Simulation summary

When the reaction RhCp(CO)2* + O* → Rh(CO)2* + cyclo[CH(O)CHCHCHCH]* on Rh(100) is calculated with optB88-vdW//rev-vdW-DF2 (remark: this method puts whole depositions too far uphill; an adsorbate's ring lies on the surface, and has nearly left its metal), the reaction energy (each species adsorbed separately) is -0.12 eV.
When the surface reaction OCHCH$_{2}$CO(ads) + O(ads) → OCCH$_{2}$CO(ads) + OH(ads) on Ir(100) is calculated with r2SCAN+rVV10//rev-vdW-DF2 (remark: not checked against measurements), the reaction energy (each species adsorbed separately) is -0.68 eV.
We ran rev-vdW-DF2 on the reaction AlF3* → AlF2* + F* on Al-terminated NiAl(100) (remark: this method puts whole depositions too far uphill) and found that its reaction energy (each species adsorbed separately) is 0.14 eV.
We ran rev-vdW-DF2 on the reaction Al(Me-amd)Cl2* → AlCl2* + Me-amd* on Al/Cu-terminated θ-CuAl2(101) (Me-amd: N,N'-dimethylacetamidinate) (remark: this method puts whole depositions too far uphill) and found that its reaction energy (each species adsorbed separately) is 0.44 eV.
We ran rev-vdW-DF2 on the reaction Hf(MeCp)2* → Hf(cyclo[C(CH2)CHCHCHCH])(MeCp)* + H* on Hf/N-terminated HfN(100) (remark: this method puts whole depositions too far uphill; an adsorbate's ring lies on the surface, and has nearly left its metal) and found that its reaction energy (each species adsorbed separately) is -0.86 eV.
When dissociation of adsorbed cyclo[C(CH$_{2}$)CHCHCHCH] into adsorbed cyclo[C(CH$_{2}$)CCHCHCH] and adsorbed H on the Si-terminated ZrSi$_{2}$(021) slab (axis convention c < a < b) is calculated with rev-vdW-DF2 (remark: not checked against measurements), the reaction energy (each species adsorbed separately) is -0.52 eV.
When the ligand transfer F* + BCl3 → Cl* + BFCl2, which hands Cl to a top Zr atom (originally bonded to 5 F and 3 O; already with 1 Cl in place of as many F) on fluorinated m-ZrO$_{2}$(-111) with 18.0 F/nm² (1.33 nm² cell) is calculated with rev-vdW-DF2//r2SCAN+rVV10 (remark: not checked against measurements; a surface atom is also pulled from its site; the product has a lower form; the starting surface has a lower form; the surface is metastable, as it has a lower form), the reaction energy (from the separated reactants to the separated products) is 0.08 eV and the desorption energy of the gaseous product is 0.25 eV.
We ran rev-vdW-DF2 on the reaction H2* → 2 H* on Si-terminated PtSi(011) (axes b < a < c) precovered with 5.1 CH3 per nm² (1.58 nm² cell) (remark: not checked against measurements) and found that its reaction energy (each species adsorbed separately) is 0.14 eV.
When the reaction C2H2* → CHC* + H* on Al-terminated D023-ZrAl3(110) is calculated with RPBE//rev-vdW-DF2 (remark: not checked against measurements), the reaction energy (each species adsorbed separately) is 0.84 eV.
When the reaction Ru(tmm)(CO)2* → Ru(CO)2* + tmm* on Al/Ru-terminated RuAl(110) (tmm: trimethylenemethane) is calculated with optB88-vdW//rev-vdW-DF2 (remark: this method puts whole depositions too far uphill), the reaction energy (each species adsorbed separately) is -0.01 eV.
When the reaction C2H6* → C2H5* + H* on Sc/Si-terminated ScSi(010) (axes c < a < b) is calculated with rev-vdW-DF2 (remark: not checked against measurements), the reaction energy (each species adsorbed separately) is -0.09 eV.
We ran optB88-vdW//rev-vdW-DF2 on the C$_{2}$H$_{5}$* → CH$_{3}$CH* + H* step on the (001) face of Al/Cu-terminated η2-CuAl, indexed with b < c < a (remark: not checked against measurements) and found that its reaction energy (each species adsorbed separately) is 0.44 eV.
When the reaction Si-O + H2 → Si-H + H-O of one molecule with one Si-O bond in low-density SiO$_{2}$ glass (at one 1.62 Å bond picked as typical, with the attacked Si bonded to 4 O, and the leaving O to 2 Si at an angle of 129° to the bond) is calculated with rev-vdW-DF2 on r2SCAN+rVV10 geometries (remark: the same calculation in r2SCAN+rVV10 missed its lab check on reaction energies; the glass is a bond-switching model), the reaction energy (from the free gas and the empty glass, negative if favourable) is 1.55 eV.
We ran RPBE//rev-vdW-DF2 on SiH$_{4}$* → SiH$_{3}$* + H* over Si-terminated tetragonal WSi$_{2}$(112) in the presence of 4.0 N(CH$_{3}$)$_{2}$ per nm² (1.24 nm² cell) (remark: not checked against measurements) and found that its reaction energy (each species adsorbed separately) is -0.16 eV.
When the reaction OH* → H* + O* on Si-terminated Mo3Si(110) precovered with 17.7 Si per nm² (1.35 nm² cell) is calculated with optB88-vdW//rev-vdW-DF2 (remark: not checked against measurements; the surface itself rearranges; the layer rearranges into a lower form than its reference; the search may have missed a lower arrangement of the layer), the reaction energy (each species adsorbed separately) is -0.85 eV.
We ran r2SCAN+rVV10//rev-vdW-DF2 on C$_{2}$H$_{4}$(a) → CH$_{2}$CH(a) + H(a) on the Al-terminated (10-11) face of Ni$_{2}$Al$_{3}$ (remark: not checked against measurements) and found that its reaction energy (each species adsorbed separately) is 0.29 eV.
When CH$_{3}$OH* → CH$_{2}$OH* + H* on Mo(321) already carrying 10.8 × 10¹⁴ F adatoms/cm² (1.11 nm² cell) is calculated with optB88-vdW//rev-vdW-DF2 (remark: not checked against measurements), the reaction energy (each species adsorbed separately) is 0.70 eV.
When the etch step *TaBr4 + *Br → TaBr5(g) (the Ta is an adatom, and takes Br from the terrace) on Ta(110) with its terrace covered by 0.8 Br per nm² (1.23 nm² cell) is calculated with r2SCAN+rVV10 (remark: not checked against measurements), the reaction energy (to the separated products) is 7.48 eV.
We ran optB88-vdW//rev-vdW-DF2 on the bond-breaking step that turns adsorbed CH$_{3}$CH(CH)N into adsorbed CH$_{3}$C(CH)N plus hydrogen adatom on Co/Si-terminated CoSi$_{2}$(110) (remark: not checked against measurements) and found that its reaction energy (each species adsorbed separately) is 0.06 eV.
We ran RPBE//rev-vdW-DF2 on the reaction SiH3N(C(CH3)(NCH(CH3)2))(CH(CH3)2)* → SiH2N(C(CH3)(NCH(CH3)2))(CH(CH3)2)* + H* on Ni/Si-terminated NiSi(010) (axes b < a < c) (remark: not checked against measurements; a lower, chelated state may have been missed; may include a sideways shift of the top layer, which this method favours) and found that its reaction energy (each species adsorbed separately) is -0.78 eV.
When the reaction Si-O + H2S → Si-SH + H-O of one molecule with one Si-O bond in amorphous SiOCN with 11% H (modelled as Si40O40N18C10H14) (at one 1.68 Å bond picked for a low product, with the attacked Si bonded to 2 O, 1 N and 1 C, and the leaving O to 2 Si at an angle of 153° to the bond) is calculated with rev-vdW-DF2 on r2SCAN+rVV10 geometries (remark: the same calculation in r2SCAN+rVV10 missed its lab check on reaction energies; the glass is a bond-switching model), the reaction energy (from the free gas and the empty glass, negative if favourable) is 0.02 eV.
When the reaction SiIOH* → SiOH* + I* on Mo/Si-terminated tetragonal MoSi2(110) is calculated with r2SCAN+rVV10//rev-vdW-DF2 (remark: not checked against measurements), the reaction energy (each species adsorbed separately) is -0.26 eV.
We ran rev-vdW-DF2 on r2SCAN+rVV10 geometries on the reaction S-S + CH3OH → S-OCH3 + H-S of one molecule with one S-S bond in amorphous GeS2 (at one 2.06 Å bond picked for a low transition state, with the attacked S bonded to 1 S and 1 Ge, and the leaving S to 1 S and 1 Ge at an angle of 93° to the bond) (remark: the same calculation in r2SCAN+rVV10 missed its lab check on reaction energies; a learned potential made the glass) and found that its reaction energy (from the free gas and the empty glass, negative if favourable) is 0.73 eV.
We ran ωB97M-V//r2SCAN+rVV10 on the etch step *Hf + *OH + HF(g) + NH3(g) → *Hf-F + H2O(g) + NH3(g) (HF turning OH into H2O, with NH3 as the proton's relay) on a-HfO$_{2}$, surface OH number density = 6.7 per nm² (1.19 nm² cell) (remark: not checked against measurements; one patch of a glass that a learned potential made; the product is barely a minimum) and found that its reaction energy (from the separated reactants to the adsorbed products, before desorption) is -1.36 eV.
When the reaction W-O + HCl → W-Cl + H-O of one molecule with one W-O bond in amorphous WO$_{3}$ network (at one 1.7 Å bond picked for a low transition state, with the attacked W bonded to 4 O, and the leaving O to 1 W) is calculated with r2SCAN+rVV10 (remark: this method missed its lab check on reaction energies; a learned potential made the glass; other bonds change too; its cells are open ones, with large voids; the search is unsure in glasses with a metal; the molecule splits at another bond first; the attacked bond doesn't fully break), the reaction energy (from the free gas and the empty glass, negative if favourable) is -1.20 eV.
We ran rev-vdW-DF2//r2SCAN+rVV10 on the etch step F2(g) → 2 F (each on 1 C) (F2 breaking its F-F bond) on bare diamond(100), with symmetric dimers (2×1) (1.01 nm² cell) (remark: not checked against measurements; its electronic state is in doubt; r2SCAN+rVV10's magnetism here may be an artefact) and found that its reaction energy (from the separated reactants to the product) is -6.66 eV.
We ran rev-vdW-DF2 on the reaction Ta(N(CH3)2)4(NH3)* → Ta(N(CH3)2)3(NH3)* + N(CH3)2* on N-terminated ε-TaN(10-11) (remark: this method puts whole depositions too far uphill) and found that its reaction energy (each species adsorbed separately) is -2.26 eV.
We ran RPBE//r2SCAN+rVV10 on the reaction N-H* + N-Ta(NH2)4* → (N)2Ta(NH2)3* + NH3 (condensation; following N-H* + TaCl5 → N-TaCl4* + HCl and then N-TaCl4* + NH3 → N-TaCl3(NH2)* + HCl and then N-TaCl3(NH2)* + NH3 → N-TaCl2(NH2)2* + HCl and then N-TaCl2(NH2)2* + NH3 → N-TaCl(NH2)3* + HCl and then N-TaCl(NH2)3* + NH3 → N-Ta(NH2)4* + HCl; the grafted Ta is bonded to one NH of the surface) on (0001)-oriented beta-Si$_{3}$N$_{4}$ with surface concentrations of 6.0 NH$_{2}$/nm2 and 6.0 NH/nm2 (1.50 nm² cell) (remark: not checked against measurements; may be largely strain) and found that its reaction energy (to the separated products) is 0.53 eV, its reaction energy (to the adsorbed products, before desorption) is 0.93 eV and its desorption energy of the gaseous product is -0.39 eV.
When the bond-breaking step that turns adsorbed CH$_{2}$CHCCH into adsorbed CH$_{2}$CHCC plus hydrogen adatom on Si/Ti-terminated Ti$_{5}$Si$_{3}$(0001) is calculated with rev-vdW-DF2 (remark: not checked against measurements; the program warned about an electronic state), the reaction energy (each species adsorbed separately) is -0.42 eV.
We ran RPBE//rev-vdW-DF2 on the reaction AlH(CH3)2* → Al(CH3)2* + H* on Al-terminated Al3Ta(110) precovered with 17.2 Al per nm² (1.4 nm² cell) (remark: this method puts whole depositions too far uphill) and found that its reaction energy (each species adsorbed separately) is 0.14 eV.
We ran rev-vdW-DF2 on r2SCAN+rVV10 geometries on the reaction Si-C + H2S → Si-SH + H-C of one molecule with one Si-C bond in non-crystalline SiC hydrogenated to 42 at.% H (cell formula Si$_{40}$C$_{44}$H$_{60}$) (lowest found in a search over such bonds) (remark: the same calculation in r2SCAN+rVV10 missed its lab check on reaction energies; the glass is a bond-switching model) and found that its reaction energy (from the free gas and the empty glass, negative if favourable) is -1.02 eV.
We ran r2SCAN+rVV10 on the etch step (*Si)2(*SiH)SiH + H2O2(g) → (*Si)(*SiH)SiH(OH) + *Si(OH) (H2O2 breaking the Si-Si back bond; doped with P; P in place of a subsurface Si, two bonds from the site) on (100) silicon with a 2×1 dimer reconstruction and every dimer atom singly H-terminated (1.18 nm² cell) (remark: not checked against measurements; a state is metallic, and so sensitive to the k-mesh; for very heavy doping, and the dopant's effect is uncertain by about 0.1 eV) and found that its reaction energy (from the separated reactants to the product) is -4.08 eV.